With rev-vdW-DF2, we obtain for S in place of one Si atom 2.6 Å below the Si/Ti-terminated Ti5Si3(0001) surface (remark: this method missed its lab check on pure metals) a S-for-Si substitutional energy with μ(S) = E(H2S, gas) − E(H2, gas) and μ(Si) = E(solid Si) per atom of -0.92 eV. Calculations on substitutional Sn at the Ti site 0.6 Å below the Si/Ti-terminated C54-TiSi2(131) surface (a < b < c setting, Sn relaxes off-site) with rev-vdW-DF2 (remark: this method missed its lab check on pure metals) yield an impurity formation energy E_form for Sn in place of Ti, relative to the elemental solids α-Sn and Ti of 2.33 eV and an E_segr from a like site at 4.6 Å depth to this site (negative if exothermic) of -1.76 eV. Calculations on one Pd dopant at a first-layer Ru lattice site of the Ru(10-11) slab with RPBE on rescaled rev-vdW-DF2 geometries (remark: the same calculation in rev-vdW-DF2 missed its lab check on pure metals) yield a Pd-for-Ru substitution energy vs. solid palladium and ruthenium of -0.50 eV and an E_segr from a like site at 4.4 Å depth to this site (negative if exothermic) of -1.03 eV. With RPBE on r²SCAN geometries, we obtain for an K atom occupying an Ti site in amorphous Ti35Al15N50 (avg. over sites) (remark: not checked against measurements; a learned potential made the glass) a substitution energy relative to bulk K and bulk Ti of 3.52 eV. Calculations on B_Hf substitutional defect in amorphous Hf41Si11N48 (unweighted average over sites) with RPBE on r²SCAN geometries (remark: not checked against measurements; a learned potential made the glass) yield a substitution energy relative to bulk B and bulk Hf of 2.59 eV. With r²SCAN+rVV10 on rescaled rev-vdW-DF2 geometries, we obtain for the NiSi(010) slab with one Nb atom substituted at the Si site 5.0 Å below its Ni/Si-terminated surface (indices refer to a cell with b < a < c) (remark: the same calculation in rev-vdW-DF2 missed its lab check on pure metals) a Nb-for-Si substitution energy vs. solid niobium and silicon of 1.98 eV. Calculations on Ir in place of one Si atom 2.6 Å below the Si-terminated MnP-type RhSi(011) surface (axes b < a < c) with BEEF-vdW on rescaled rev-vdW-DF2 geometries (remark: the same calculation in rev-vdW-DF2 missed its lab check on pure metals) yield an Ir-for-Si substitution energy vs. solid iridium and silicon of 3.21 eV and an E_segr from a like site at 4.2 Å depth to this site (negative if exothermic) of -0.33 eV. With rev-vdW-DF2, we obtain for a single niobium atom substituted into the molybdenum lattice 3.0 Å beneath the (100) face (remark: this method missed its lab check on pure metals) a Nb-for-Mo substitution energy vs. solid niobium and molybdenum of -0.38 eV and an E_segr from a like site at 4.6 Å depth to this site (negative if exothermic) of -0.17 eV. With BEEF-vdW on rescaled rev-vdW-DF2 geometries, we obtain for a single iridium atom substituted into the rhodium lattice 1.2 Å beneath the (110) face (remark: the same calculation in rev-vdW-DF2 missed its lab check on pure metals) an Ir-for-Rh substitution energy vs. solid iridium and rhodium of -0.07 eV and an E_segr from a like site at 5.2 Å depth to this site (negative if exothermic) of -0.03 eV. Calculations on Mn in place of one Ti atom 2.2 Å below the TiN(100) surface with RPBE on rescaled rev-vdW-DF2 geometries (remark: the same calculation in rev-vdW-DF2 missed its lab check on pure metals) yield a substitutional incorporation energy of an isolated Mn atom, with the displaced Ti placed in solid Ti of -0.34 eV and an E_segr from a like site at 4.2 Å depth to this site (negative if exothermic) of -0.20 eV. Calculations on a single Sb_Si substitution 4.5 Å below the Si-terminated (10-11) surface of hexagonal MoSi2 with BEEF-vdW on rescaled rev-vdW-DF2 geometries (remark: the same calculation in rev-vdW-DF2 missed its lab check on pure metals) yield a formation energy of substitutional Sb at the Si site relative to SbH3(g) − 3/2 H2(g) and Si(s) of 0.88 eV. With PBEsol on r²SCAN geometries, we obtain for Mg_W substitutional defect in amorphous W39Si23N38 (unweighted average over sites) (remark: not checked against measurements; a learned potential made the glass) a substitution energy relative to bulk Mg and bulk W of -0.31 eV.